Ga-Zn-O in the amorphous phase (Ga:Zn at. ratio 1:5), Zn atom (bonded to 4 O; 2.63 Å from the defect) at interstitial H (charge -1; as a hydroxyl; nearest metals Zn at 2.4 Å, Zn at 2.4 Å, Zn at 2.6 Å, Zn at 2.6 Å and Zn at 3.3 Å) by r²SCAN (remark: such values missed their lab check; a learned potential made the glass; it may ionize in a larger cell; metals trap two of the electrons, and in HSE06 such forms are almost never as stable as charge +1; includes a lasting rearrangement of the glass) → quadrupole coupling C_Q of ⁶⁷Zn -19.8 MHz, field-gradient asymmetry η 0.46
amorphous InGaZnO4 with 6.9 OH per nm², surface O atom (bonded to H and Ga, and to In of the adsorbate; 0.8 Å above the adsorbate-free surface's top heavy atom) beside intact adsorbed InCp, coverage 0.86 per nm² by r2SCAN ΔSCF on r2SCAN+rVV10 geometries (remark: its lab check passed, but had no case like this; one small patch, and a learned potential made the glass; the surface is metastable, as it has a lower form; partly dissociated, with a bond stretched by over 18%) → core-level O 1s binding energy (from the vacuum level of the adsorbate-free surface, calibrated to one measured line) 536.40 eV, core-level O 1s binding-energy shift (relative to the substrate's own line) 1.86 eV, initial-state part of the O 1s shift (relative to the substrate's own line) 0.69 eV, final-state (screening) part of the O 1s shift (relative to the substrate's own line) 1.17 eV
amorphous Si3N4 with 4.3 NH2 and 4.3 NH per 100 Å² of surface, tetrakis(tert-butoxo)hafnium adsorbed on a full inhibitor layer of acetylacetone (enol) (bound by Hacac + NH2* → C5H7O2* + NH3; 3.4 per nm²), at a gas pressure of 10 Pa, in a 1.16 nm² simulation cell by transition-state theory on optB88-vdW//r2SCAN+rVV10 (remark: not checked against measurements; crowded by its periodic images; one patch of a glass that a learned potential made; the slab has a lower form; with estimated vibrations) → log10 of the equilibrium fractional coverage by the intact molecule, ignoring reactions (250 °C) -4.4
(001) face of bare monoclinic WO3, ordered monolayer of the phosphonic acid C10H6F17O3P (R-PO(OH)2 → RPO3H* + H*, R = 1H,1H,2H,2H-perfluorodecyl, H* on a surface anion), molecular coverage 1.84 nm⁻², 1 per periodic cell by r2SCAN+rVV10 on rev-vdW-DF2 geometries (remark: not checked against measurements; protons moved, so the layer isn't quite the equation's product) → reaction energy per molecule (from the uncoated surface and the gas, negative if favourable) -2.93 eV
Si(001)-(2×1) with all other surface sites capped by H, reaction PH3(g) → PH2* + H* (dissociative adsorption) at the two atoms of one dimer (bare Ge and bare Ge), 2.36 nm² simulation cell by RPBE//r2SCAN+rVV10 (remark: not checked against measurements) → adsorption energy before reaction (negative if bound) -0.43 eV, reaction energy (from the separated reactants to the product) -1.15 eV
the aqueous equilibrium C3H8NO3⁺ ⇌ C3H7NO3 + H⁺, ligand, in any protonation state: L-serinate by PBE0-D3(BJ)/SMD//B3LYP-D4 with 12 explicit outer waters (remark: the method's mean absolute error on like measurements is 1.6 log units) → pKa at 25 °C 1.8
wurtzite Al0.67Sc0.33N alloyed with Ca and Ti at 2.08% and 2.08% of the cation sites, respectively, fully relaxed, single Al30Sc16TiCaN48 SQS by r²SCAN → static permittivity perpendicular to c (at fixed strain) 9.73, static permittivity along c (at fixed strain) 13.39
MeOH adsorbed on dried amorphous SiO2, with strained, exposed Si and 1.4 free OH per nm², coverage 0.69 per nm², intact by r2SCAN+rVV10 (remark: this method missed its lab check; one small patch, and a learned potential made the glass; the surface is metastable, as it has a lower form) → adsorption energy (negative if bound) -1.32 eV
Rh(111) surface, no adsorbates or surface termination groups, reaction BCl3 → BCl2* + Cl* (dissociative adsorption), 0.99 nm² simulation cell by RPBE//r2SCAN+rVV10 (remark: r2SCAN+rVV10 missed its lab check on barriers; its electronic state is in doubt; r2SCAN+rVV10's magnetism here may be an artefact) → activation barrier (from the adsorbed state) 0.03 eV, transition-state energy (relative to the separated reactants) 0.02 eV, reverse barrier 0.65 eV
gaseous YI2, name: yttrium diiodide by ωB97X-D3(BJ) → Hirshfeld charge on the Y atom 0.49 e, Hirshfeld charge on each I atom -0.24 e, Hirshfeld spin population on the Y atom 0.93, Hirshfeld spin population on each I atom 0.03
gas-phase reaction SiCl(CH3)3 + cyclo[OSiH2OSiH2OSiH2] → Si(CH3)3(OSiH2OSiH2OSiH2Cl), second reactant: a molecular model of a siloxane ring of three Si; surface modeled: silica by transition-state theory with Eckart tunneling on ωB97M-V//ωB97X-D3(BJ) (remark: not checked against measurements; part of the path wasn't followed, so the barrier may be higher) → log10 of the reaction probability per collision (100 °C, high-pressure limit) -25.7, log10 of the reaction probability per collision (200 °C, high-pressure limit) -21.5, log10 of the reaction probability per collision (300 °C, high-pressure limit) -18.7, log10 of the reaction probability per collision (400 °C, high-pressure limit) -16.8
H ingress at the Si-terminated (111) face of TiSi2 (C54), axes a < b < c, the most weakly bound atom of an adsorbed layer of 10.3 H atoms/nm² (7 per cell), with the others left on the surface, from its most stable site up to 2.15 Å deep to that 2.15 to 4.3 Å deep by RPBE on rescaled rev-vdW-DF2 geometries (remark: not checked against measurements; the clean surface is partly reconstructed; the shallow and deep sites lie at nearly one depth; the layer reconstructs the surface, and other reconstructions may be lower) → overall barrier (without zero-point energy) 0.06 eV
gas-phase dissociation Ga(O)Me⁺ → GaMe⁺ + O by ωB97M-V//ωB97X-D3(BJ) (remark: not checked against measurements) → dissociation energy at 0 K 2.90 eV
surface-bound CH3NH2 on aluminum-terminated Al3Ti(110) by RPBE//rev-vdW-DF2 (remark: the same calculation in rev-vdW-DF2 missed its lab check) → adsorption energy (negative if bound) -0.58 eV, formation energy (against CH4(g), NH3(g) and H2(g)) 0.58 eV
wurtzite-type ZnO with magnesium substituted on 33.3% of the cation sites, (0001) film, +2% biaxial strain, one Zn32Mg16O48 SQS, single-domain by r²SCAN (remark: not checked against measurements) → elastic constant C11 199 GPa, elastic constant C12 110 GPa, elastic constant C13 102 GPa, elastic constant C33 149 GPa, elastic constant C44 50 GPa
OH adsorbed on Si(100)-(2×1), with one Cl on each dimer atom, coverage 0.85 per nm², intact by r2SCAN+rVV10 (remark: at best metastable, as a reacted form is lower in r2SCAN+rVV10; a bond of the surface opens) → shortest bond from adsorbate O to surface Si 1.64 Å, shortest hydrogen bond (O-H···Cl, from the adsorbate's H to the acceptor) 2.29 Å, largest change in O-H bond length on adsorption -0.007 Å